DFT results

Crystal  Case  Method  Remark  Result
amorphous HfO2 with 6.7 OH/nm²  reaction O-H* + HfCl4 → O-HfCl3* + HCl at a full inhibitor layer of FC6H4NH2 (bound by FC6H4NH2 + OH* → C6H5NF* + H2O; 3.3 per nm²), less one molecule per cell,, 1.19 nm² slab cell, gas phase at 10 Pa  transition-state theory on rev-vdW-DF2//r2SCAN+rVV10  not checked against measurements; one patch of a glass that a learned potential made; with estimated vibrations  log10 of the net rate per site in s⁻¹, ignoring competing reactions (150 °C) -5.9; log10 of the net rate per site in s⁻¹, ignoring competing reactions (250 °C) -2.3; log10 of the net rate per site in s⁻¹, ignoring competing reactions (350 °C) 0.2
clean copper (111) surface  reaction SiC4H11* → C4H9* + SiH* + H* at a full inhibitor layer of butylsilane (bound by SiH3(nBu) → SiC4H11* + ½ H2; 6.1 per nm²), surface cell area 1.48 nm²  transition-state theory on optB88-vdW//r2SCAN+rVV10  r2SCAN+rVV10 missed its lab check on layers' densities and losses; a higher saddle may lie on the way; a surface atom is also pulled from its site; other bonds change too; the product can fall back, so it assumes a further step that takes 1 s; the products may lie far above their lowest places; with estimated vibrations  log10 of the net rate per site in s⁻¹, ignoring competing reactions (150 °C) -19.3; log10 of the net rate per site in s⁻¹, ignoring competing reactions (250 °C) -15.7; log10 of the net rate per site in s⁻¹, ignoring competing reactions (350 °C) -13.3; log10 of the net rate per site in s⁻¹, ignoring competing reactions (450 °C) -11.6